Simulation summary

With r2SCAN meta-GGA, we obtain for Na$_{2}$CdO$_{2}$ (space group Pbcn, #60) a mass density of 4.34 g/cm^3, a formation energy ΔE$_{cp}$ relative to the most competing phases of 8 meV/atom and a cohesive energy (E$_{coh}$) of 3.12 eV/atom.